Calculated properties

Formula  Space group  Method  ΔE (ZrBeSi-type phase − this phase) [meV per atom]
half-Heusler ScPdBi  -  r²SCAN  273
LaNiSb  F-43m  r²SCAN  -33
CaCuBi  F-43m  r²SCAN  -12
half-Heusler NbCoSb  F-43m  r²SCAN  152